DFT results

Crystal, System, Theory, Remark, 0 K thermochemical threshold energy [eV]
the gas-phase dissociative electron attachment e⁻ + n-C3F7OCF=CF2 → CF2CFOCF2CF2⁻ + CF3, parent molecule: perfluoro(propyl vinyl ether), PBE0-D3(BJ)//ωB97X-D3(BJ), not checked against measurements, 1.88
electron-impact fragmentation of ZrCl₂Br gas into the cation ZrClBr⁺ and the atomic anion Cl⁻, -, ωB97M-V//ωB97X-D3(BJ), not checked against measurements, 8.84
the gas-phase ion-pair formation e⁻ + H2CN → HCN⁺ + H⁻ + e⁻, parent molecule: methaniminyl radical, r2SCAN-D4//ωB97X-D3(BJ), not checked against measurements, 14.07
appearance of H⁺ from gaseous InH₃(AsH₃) under electron impact (co-products: InH₂(AsH₃) + 2 e⁻), -, B2GP-PLYP-D3(BJ)//ωB97X-D3(BJ), not checked against measurements, 16.59
gas-phase dissociative electron attachment e⁻ + ZrCpH → ZrCp⁻ + H, -, PBE0-D3(BJ)//ωB97X-D3(BJ), not checked against measurements, 2.38
EI fragmentation IrF(CO)₂ + e⁻ → [CO]⁺ + IrF(CO) + 2e⁻ (gas phase), -, PBE0-D3(BJ)//ωB97X-D3(BJ), "not checked against measurements; includes a large, rough spin-orbit shift", 16.65
reaction SnBr₃(g) + e⁻ → SnBr₂⁻(g) + Br(g), -, CCSD(T)//ωB97X-D3(BJ), not checked against measurements, -0.36
appearance of F⁺ from gaseous AlF₂(NH₂) under electron impact (co-products: AlF(NH₂) + 2 e⁻), -, ωB97M-V//ωB97X-D3(BJ), not checked against measurements, 24.25
gas-phase dissociative ionization e⁻ + MoO2Cl2(OMe2) → MoOCl2(OMe2) + O⁺ + 2 e⁻, -, r2SCAN-D4//ωB97X-D3(BJ), not checked against measurements, 19.72
gas-phase dissociative ionization e⁻ + MgH(OMe) → Mg(OMe)⁺ + H + 2 e⁻, -, ωB97M-V//ωB97X-D3(BJ), not checked against measurements, 10.36
the gas-phase dissociative electron attachment e⁻ + HfOCl → HfCl + O⁻, -, PBE0-D3(BJ)//ωB97X-D3(BJ), not checked against measurements, 6.17
electron-impact fragmentation of MoBr₅ gas into the cation MoBr₄⁺ and the atomic anion Br⁻, -, r2SCAN-D4//ωB97X-D3(BJ), not checked against measurements, 6.32
reaction Sc(NCO)₃(g) + e⁻ → Sc(NCO)₂⁻(g) + NCO(g), -, ωB97M-V//ωB97X-D3(BJ), not checked against measurements, 3.53
gas-phase ion-pair formation e⁻ + GeH3(SiMe3) → GeH2(SiMe3)⁺ + H⁻ + e⁻, -, B2GP-PLYP-D3(BJ)//ωB97X-D3(BJ), not checked against measurements, 9.72
reaction Mo(CO)(PF₃)(g) + e⁻ → Mo(PF₃)⁺(g) + CO(g) + 2e⁻, -, ωB97M-V//ωB97X-D3(BJ), not checked against measurements; a ground state's spin is unsure, 7.73
"dissociative electron ionisation of an isolated FeOCl₂ molecule into FeOCl⁺, atomic chlorine and 2 outgoing electrons", -, CCSD(T)//ωB97X-D3(BJ), not checked against measurements; some of this molecule's thresholds have a large triples correction; spin-contaminated, 12.68